Computed values

compound	symmetry	method	R(450 nm) [%]	R(550 nm) [%]	R(633 nm) [%]	R(650 nm) [%]
hexagonal Li2Au2GaGe	P-6m2	r2SCAN	63	64	64	66
rhombohedral LaNiRh2Ga4	R-3m	r2SCAN	46	48	52	53